{"formula": "AlMe2Cl adsorbed on bare amorphous InGaZnO4", "case": "molecular adsorption, coverage 0.86 nm⁻²", "xc": "r²SCAN+rVV10", "remark": "not checked against measurements; one small patch, and a learned potential made the glass; at best metastable, as a reacted form is lower in r2SCAN+rVV10", "adsorption energy referenced to half a gas-phase [AlMe2Cl]2 molecule [eV]": -2.31}
{"formula": "α-cristobalite SiO2(101) with 4.9 single silanols per nm²", "case": "C atom (in a molecule with no bond to the surface; bonded to 3 H and O) of intact adsorbed SiMe3(OMe), coverage 0.61 per nm²", "xc": "HSE06 ΔSCF on r²SCAN+rVV10 geometries", "remark": "its lab check passed, but had no case like this", "C 1s binding energy (referenced to the vacuum level of the adsorbate-free surface, calibrated to one measured line) [eV]": 292.09}
{"formula": "isolated slab with 6 metal-atom layers built from bulk ferroelectric Pca21 HfO2 in the (001) orientation", "case": "[001] polar axis, fluorine replacing oxygen 2 for 1, 2 O replaced per 26 Å² on each face, face polarity from the unrelaxed cut", "xc": "HSE06 on r²SCAN+rVV10 geometries", "remark": "not checked against measurements; the film left that phase as it relaxed, and what it became depends on the search; rough, as the bare film leaves this phase", "substitution energy per O replaced with 2 F, relative to the clean slab, with HF as reactant and H2O as by-product (negative if exothermic) [eV]": -2.383}
{"formula": "NH2/H-terminated Si(100)-(2×1) (one of each per dimer, all NH2 on the same side of the dimer row)", "case": "Cl atom (no bond to the surface; accepting 2 H bonds from N) of reacted HCl (split into Cl (with no bond to the surface) and H (on N)), 0.85 nm⁻² coverage", "xc": "r²SCAN ΔSCF on r²SCAN+rVV10 geometries", "remark": "other products may be lower", "Cl 2p3/2 binding energy (referenced to the vacuum level of the adsorbate-free surface, calibrated to one measured line) [eV]": 201.19}
{"formula": "MoBr4(ads) → MoBr3(ads) + Br(ads) on the Mo(110) surface", "xc": "harmonic transition-state theory on RPBE//rev-vdW-DF2", "remark": "the path may rise further; it probably has a faster way to split; only an estimate, as no saddle converged; a reactant or product has no intact minimum; further bonds break past the saddle", "lg(k_fwd/s⁻¹) at 200 °C": 12.1, "lg(k_fwd/s⁻¹) at 300 °C": 12.1, "lg(k_fwd/s⁻¹) at 400 °C": 12.1, "log10 of the reactive sticking coefficient at 300 °C": 0.0}
{"formula": "Ru", "sg": "P63/mmc", "case": "solute Mo on the (0001) surface, unreconstructed, with the A step (close-packed, with a square microfacet), on the vicinal (01-19) surface with terraces 10.5 Å wide on average, between A and B steps in turn, one Mo per 8.1 Å of step", "xc": "RPBE on rescaled PBEsol geometries", "remark": "not checked against measurements", "energetic preference for the best step site over the best terrace site (positive for accumulation at steps) [eV]": 0.17, "step energy change Δβ per unit length (Mo moved from terrace to step) [meV/Å]": -20, "log10 enrichment factor of the preferred step site over the preferred terrace site from dilute-limit Boltzmann statistics at 25 °C": 2.8, "log10 enrichment factor of the preferred step site over the preferred terrace site from dilute-limit Boltzmann statistics at 200 °C": 1.8, "log10 enrichment factor of the preferred step site over the preferred terrace site from dilute-limit Boltzmann statistics at 400 °C": 1.2}